At the r²SCAN with HSE06 band edges level, a F dopant on a S site in HgCu2SiSe3S [#8] (in the growth regime where the defect forms most readily) shows a midgap formation energy of 1.09 eV.
At the r²SCAN with HSE06 band edges level, an interstitial H atom in NaYPO4F [#12] (in the growth regime where the defect forms most readily) shows a midgap formation energy of 1.71 eV.
According to r²SCAN+rVV10 with HSE06 band edges, a Sn monovacancy in SnHgCu2Te4 [#121] (in the growth regime where the defect forms most readily) (remark: further charges may be stable) has a midgap formation energy of 2.15 eV.
According to r²SCAN+rVV10 with HSE06 band edges, Li on Hg's site in Mg2HgSe3 [Cc] (in the growth that favours it most) (remark: further charges may be stable) has a midgap formation energy of 0.36 eV.
At the r²SCAN with HSE06 band edges level, an Al dopant on a Si site in CdMgSi2P4 [#82] (defect at 2d (0, 0.5, 0.75), synthesis conditions under which it forms most readily) (remark: further charges may be stable) shows a midgap formation energy of 0.57 eV.
At the r²SCAN+rVV10 with HSE06 band edges level, a Pb dopant on a Bi site in Bi2S6O21 [#2] (2i site at (0.09, 0.09, 0.27), under the growth conditions most favorable for the defect) (remark: further charges may be stable) shows a midgap formation energy of -0.29 eV.
According to r²SCAN with HSE06 band edges, Sc on Ca's site in cotunnite-type CaH2 [Pnma] (in the growth that favours it most) (remark: further charges may be stable) has a midgap formation energy of -0.19 eV.
At the r²SCAN with HSE06 band edges level, an O monovacancy in CsTa3O12Se2 [#164] (6i site at (0.49, 0.51, 0.82), under the growth conditions most favorable for the defect) (remark: further charges may be stable) shows a midgap formation energy of 0.71 eV.
At the r²SCAN with HSE06 band edges level, Te vacancy in YAlTeO6 [P-31c] (in the growth that favours it most) shows a midgap formation energy of 10.21 eV.
At the r²SCAN with HSE06 band edges level, a Si dopant on a N site in cadmium cyanamide [#166] (Δμ from equilibrium with the host's decomposition products) shows a midgap formation energy of 6.83 eV.
At the r²SCAN with HSE06 band edges level, the Mg self-interstitial in akimotoite (magnesium metasilicate) (in the growth regime where the defect forms most readily) (remark: further charges may be stable) shows a midgap formation energy of 2.80 eV.
At the r²SCAN+rVV10 with HSE06 band edges level, O on Se's site in 1T-ZrSe2 [P-3m1] (in the growth that favours it most) shows a midgap formation energy of 0.69 eV.